| formula | functional | remark | static dielectric constant |
|---|---|---|---|
| glassy Nb-Ta-O (cation ratio Nb:Ta = 59:41) | r²SCAN | a learned potential made the glass | 21.9 |
| glassy aluminum silicon oxide (Si/(Al+Si) = 0.31) | r²SCAN | a learned potential made the glass | 7.80 |
| glassy IGTO (Sn:Ga:In = 65:29:6) | r²SCAN | a learned potential made the glass | 14.8 |
| glassy aluminum hafnium scandium oxide (Hf/(Al+Hf+Sc) = 0.29, Sc/(Al+Hf+Sc) = 0.21) | r²SCAN | a learned potential made the glass | 13.6 |
| amorphous Ge50As19Se31 | r²SCAN | a learned potential made the glass | 20.2 |
| glassy aluminum niobium hafnium scandium oxide (Nb/(Al+Nb+Hf+Sc) = 0.28, Hf/(Al+Nb+Hf+Sc) = 0.25, Sc/(Al+Nb+Hf+Sc) = 0.07) | r²SCAN | a learned potential made the glass | 13.4 |
| glassy As-Se-Ge (36 at.% Se and 20 at.% Ge, balance As) | r²SCAN | a learned potential made the glass | 13.5 |
| amorphous Ti71Ge18Nb11 oxide | r²SCAN | a learned potential made the glass | 22.2 |
| glassy lanthanum zirconium aluminum oxide (Zr/(La+Zr+Al) = 0.18, Al/(La+Zr+Al) = 0.17) | r²SCAN | a learned potential made the glass | 23.5 |
| amorphous Sn38Zn31In18Ge13 oxide | r²SCAN | a learned potential made the glass | 12.9 |
| amorphous Zr85Ti15 oxide | r²SCAN | a learned potential made the glass | 25.4 |
| glassy SiBAlON (26.5 at.% Si, 12.2 at.% B, 3.4 at.% Al, 21.5 at.% O and 36.5 at.% N) | r²SCAN | a learned potential made the glass | 6.64 |
| amorphous Ge34Te35Se31 | r²SCAN | a learned potential made the glass | 17.0 |
| amorphous La63Y37 oxide | r²SCAN | a learned potential made the glass | 22.6 |
| glassy silicon aluminum strontium oxide (Al/(Si+Al+Sr) = 0.33, Sr/(Si+Al+Sr) = 0.09) | r²SCAN | a learned potential made the glass | 5.92 |
| glassy SiCaON (29.2 at.% Si, 7.3 at.% Ca, 59 at.% O and 4.4 at.% N) | r²SCAN | a learned potential made the glass | 6.06 |
| glassy Te-Ge-Se-Ga (25 at.% Ge, 21 at.% Se and 12 at.% Ga, balance Te) | r²SCAN | a learned potential made the glass | 20.8 |
| glassy silicon boron phosphorus oxide (B/(Si+B+P) = 0.26, P/(Si+B+P) = 0.06) | r²SCAN | a learned potential made the glass | 3.83 |
| glassy zinc aluminum gallium oxide (Al/(Zn+Al+Ga) = 0.31, Ga/(Zn+Al+Ga) = 0.29) | r²SCAN | a learned potential made the glass | 10.4 |
| glassy titanium niobium aluminum tantalum oxide (Nb/(Ti+Nb+Al+Ta) = 0.31, Al/(Ti+Nb+Al+Ta) = 0.3, Ta/(Ti+Nb+Al+Ta) = 0.06) | r²SCAN | a learned potential made the glass | 19.7 |
| glassy yttrium hafnium oxide (Hf/(Y+Hf) = 0.46) | r²SCAN | a learned potential made the glass | 19.4 |
| glassy Zr-Te-O (cation ratio Zr:Te = 10:90) | r²SCAN | a learned potential made the glass | 23.5 |
| glassy Se-Ge-Sb (29 at.% Ge and 22 at.% Sb, balance Se) | r²SCAN | a learned potential made the glass | 23.0 |
| glassy barium zirconium hafnium oxide (Zr/(Ba+Zr+Hf) = 0.34, Hf/(Ba+Zr+Hf) = 0.3) | r²SCAN | a learned potential made the glass | 17.0 |